## C6H4ClN3 (Fdd2, orthorhombic)
r²SCAN+D3(BJ) results
formation energy from the elements: 0.12 eV/atom